| Compound | Case | Theory | Remark | Reaction barrier measured from the adsorbed reactant [eV] |
|---|---|---|---|---|
| reaction CH3C(CH2)CH2* → tmm* + H* on Al/Cu-terminated η2-CuAl(001) (axes b < c < a) | tmm: trimethylenemethane | rev-vdW-DF2 | this method missed its lab check; the barrier may be too low, as DFT didn't follow the whole path | 0.90 |